Simulation summary

crystal & symmetry & functional & lowest zone-centre optic mode frequency (negative when imaginary) [cm^-1] \\
\hline
ZrMn$_2$As$_2$ & I4/mmm & HSE06 hybrid DFT & 102.9 \\